Simulation summary

α-Al2O3 (R-3c), point defect Al_i, charge +2, spin 1/2, about C3 symmetry, nucleus: Al with 6 O at 1.91 to 1.99 Å and 1 Al at 2.25 Å, part of the defect, 2.25 Å from the atom with the most spin
functional: DD-PBE0 on HSE06 geometries
remark: this charge is never the stable one; the isotropic part lacks core polarization
a_iso(²⁷Al): 591 MHz
axial part b of the aluminum-27 hyperfine interaction (A∥ = A_iso + 2b): 29.3 MHz

wurtzite AlN (P63mc), B on Al's site, charge +1, spin 1/2, about Cs symmetry, nucleus: Al with 4 N at 1.86 to 1.88 Å, 1.88 Å from the atom with the most spin, mean of 2 alike
functional: DD-PBE0 on HSE06 geometries
remark: the isotropic part lacks core polarization
a_iso(²⁷Al): -28.0 MHz
axial part b of the aluminum-27 hyperfine interaction (A∥ = A_iso + 2b): 1.23 MHz